DFT results

Within DFT (r2SCAN), MgPt7 (Fm-3m) is found to have a shear modulus of 73 GPa and a Young's modulus of 199 GPa.

Within r2SCAN+rVV10, Sn16In31PdSe16 (P2) is found to have a shear modulus of 17 GPa and a Young's modulus of 44 GPa.

Within DFT (r2SCAN), Bi4CsSe7 (C2/m) is found to have a shear modulus of 13 GPa and a Young's modulus of 31 GPa.

V3OsIn12O28 (Imm2) was studied in DFT (r2SCAN), where its shear modulus equals 68 GPa and its Young's modulus equals 180 GPa.

Within r2SCAN+rVV10, Ta3ScO9 (P2_1/m) is found to have a shear modulus of 76 GPa and a Young's modulus of 196 GPa.

FeRh3Al4 (P4/mmm) was studied in DFT (r2SCAN), where its shear modulus equals 111 GPa and its Young's modulus equals 279 GPa.

Within r2SCAN+rVV10, BiLaSe (P4/nmm) is found to have a shear modulus of 41 GPa and a Young's modulus of 101 GPa.

michenerite (PdBiTe) was studied in r2SCAN+rVV10, where its shear modulus equals 32 GPa and its Young's modulus equals 86 GPa.

Within DFT (r2SCAN), NbScSi (Pnma) is found to have a shear modulus of 61 GPa and a Young's modulus of 157 GPa.

Pt8Si2P (C2/m) was studied in DFT (r2SCAN), where its shear modulus equals 41 GPa and its Young's modulus equals 116 GPa.

PbZr4C2 (Cmcm) was studied in r2SCAN+rVV10, where its shear modulus equals 90 GPa and its Young's modulus equals 226 GPa.

Within r2SCAN+rVV10, Sn2Zn2Sb3N (C2) is found to have a shear modulus of 29 GPa and a Young's modulus of 75 GPa.